Calculations on Y12BiTa3O28 in P2, #3 with r²SCANh yield a calculated band gap including spin-orbit coupling of 3.61 eV, a density of 6.41 g/cc and an energy relative to the most stable decomposition products of 3 meV/atom.